DFT results

According to PET-OMAD-S (machine-learned potential), V$_{\mathrm{Zn}}^{×}$ (site 1 of 2) in CdHg$_{3}$Zn$_{2}$Te$_{6}$ (#6) (24-atom cell, from the pure elements) has a defect formation enthalpy ΔH$_{f}$ of 1.98 eV. According to optB88-vdW, barium carbide(0 1 0) surface (#15) (7.1 Å film) (remark: doubtful: it includes the strain energy of another functional's geometry) has a surface energy per unit area of 0.82 J/m2. At the r2SCAN level, a (110) film of Ni2CuSb (about 10 Å thick, with Zn for the outermost Cu) shows a work function φ of 4.56 eV. According to EV93, La$_{2}$Cu$_{2}$Ga(1 0 0) surface (#71) (8.6 Å film) has an electronic density of states near the Fermi level (within about 0.2 eV) of 0.871 states/eV per atom. According to HSE06, Pt$_{\mathrm{Ni}}$ (next to 6 Fe, 4 Mn and 4 Ni) in MnFe$_{3}$Ni$_{2}$ (#99) (25% Pt) has an electronic density of states near the Fermi level (within about 0.4 eV) of 0.356 states/eV per atom, a spin polarization ratio near the Fermi energy of -36.29 %, a total magnetic moment per cell of 29.29 Bohr magnetons and a largest local spin magnetic moment μ$_{spin}$ of 3.797 Bohr magnetons. According to WC, Rb2PdO2 (Cmc21) has a hole effective mass (harmonic mean over directions) of 2.136 mₑ. At the HSE06 level, CdZnS$_{2}$(1 0 0) surface (#115) (5.9 Å film) shows a calculated bandgap energy of 2.93 eV. According to PBEsol, BaLuAgS$_{3}$ (#63) has a m$_{e}$* of 0.64 mₑ.